DFT results

Task: estimate the r2SCAN+U result for MnV2SbO8 (Cmmm).
Answer: electron effective mass 1.20 m₀

Q: What does r2SCAN give for the silver indium fluoride Ag$_{5}$In$_{2}$F$_{12}$ (C2/m, #12)?
A: The electron effective mass is 18.00 m₀.

Q: What does r2SCAN give for BaLa2IrO6(O2) (P2/m)?
A: The electron effective mass is 11.00 m₀.

Q: What does r2SCAN+rVV10 give for CsLa2CuTeS3 (Cmcm)?
A: The electron effective mass is 0.58 m₀.

Q: What does r2SCAN+rVV10 give for Tl$_{2}$GeTeO$_{6}$ (R3, #146)?
A: The electron effective mass is 0.99 m₀.

Task: estimate the r2SCAN+rVV10 result for the barium lanthanum sulfide BaLa$_{2}$S$_{4}$ (Pnma, #62).
Answer: electron effective mass 0.70 m₀

Task: estimate the r2SCAN result for SrAl2Ge2O8 (P-3).
Answer: electron effective mass 0.45 m₀

Task: estimate the r2SCAN result for Ti$_{3}$WP$_{6}$O$_{24}$ (R3, #146).
Answer: electron effective mass 18.00 m₀

Task: estimate the r2SCAN+rVV10 result for C$_{8}$H$_{14}$O$_{8}$ (P$\bar{1}$, #2).
Answer: electron effective mass 14.00 m₀

Q: What does r2SCAN give for Ca$_{2}$Na$_{3}$SbO$_{6}$ (Fddd, #70)?
A: The electron effective mass is 0.44 m₀.

Q: What does r2SCAN give for NaPdS$_{2}$O$_{8}$ (C2/m, #12)?
A: The electron effective mass is 2.10 m₀.

Task: estimate the r2SCAN+rVV10 result for tetraborane (B$_{4}$H$_{10}$) (P2$_{1}$/c, #14).
Answer: electron effective mass 1.30 m₀

Task: estimate the r2SCAN+rVV10 result for the francium lithium lutetium iodide Fr$_{2}$LiLuI$_{6}$ (Fm$\bar{3}$m, #225).
Answer: electron effective mass 1.10 m₀

Task: estimate the r2SCAN+rVV10 result for Tl$_{3}$SbBr$_{6}$ (P4$_{2}$/m, #84).
Answer: electron effective mass 0.60 m₀

Task: estimate the r2SCAN+rVV10 result for the palladium iridium selenide PdIrSe$_{6}$ (P$\bar{1}$, #2).
Answer: electron effective mass 2.30 m₀

Task: estimate the r2SCAN+rVV10 result for BaSn2GeBr8 (P2/m).
Answer: electron effective mass 0.70 m₀

Q: What does r2SCAN+rVV10 give for SeIBr (Cm)?
A: The electron effective mass is 0.57 m₀.

Task: estimate the r2SCAN+U result for the lithium gallium vanadium oxide LiGa$_{4}$VO$_{8}$ (C2/m, #12).
Answer: electron effective mass 0.54 m₀

Task: estimate the r2SCAN+rVV10 result for SrScInCl6 (P-31c).
Answer: electron effective mass 3.00 m₀

Q: What does r2SCAN+U give for the lanthanum bismuth manganese oxide LaBi$_{3}$Mn$_{4}$O$_{12}$ (Pm, #6)?
A: The electron effective mass is 1.20 m₀.

Task: estimate the r2SCAN+rVV10 result for C$_{16}$H$_{20}$FeN$_{14}$S$_{2}$ (P$\bar{1}$, #2).
Answer: electron effective mass 22.00 m₀

Q: What does r2SCAN+rVV10 give for the sodium cerium selenide NaCeSe$_{2}$ (R$\bar{3}$m, #166)?
A: The electron effective mass is 7.70 m₀.

Task: estimate the r2SCAN+rVV10 result for the potassium gallium sulfide K$_{3}$GaS$_{3}$ (P2$_{1}$/c, #14).
Answer: electron effective mass 0.36 m₀

Q: What does r2SCAN give for KSrPO4 (Pnma)?
A: The electron effective mass is 0.48 m₀.

Q: What does r2SCAN+rVV10 give for Cs2CdZn2S4 (C2/m)?
A: The electron effective mass is 0.28 m₀.

Q: What does r2SCAN give for K3Lu(PO4)2 (P21/m)?
A: The electron effective mass is 0.50 m₀.

Q: What does r2SCAN give for olivine-type SnMg$_{2}$S$_{4}$?
A: The electron effective mass is 0.77 m₀.

Q: What does r2SCAN give for LaAgC$_{2}$O$_{6}$ (C2/c, #15)?
A: The electron effective mass is 0.85 m₀.

Q: What does r2SCAN+rVV10 give for CaSHI (P6$_{3}$mc, #186)?
A: The electron effective mass is 0.72 m₀.

Task: estimate the r2SCAN result for the lanthanum uranium nitride La$_{2}$UN$_{4}$ (Pbam, #55).
Answer: electron effective mass 2.90 m₀

Q: What does r2SCAN+U give for the thallium molybdenum fluoride Tl$_{3}$MoF$_{7}$ (Cm, #8)?
A: The electron effective mass is 1.20 m₀.

Task: estimate the r2SCAN result for Tl2SrP2O6 (C2/m).
Answer: electron effective mass 0.70 m₀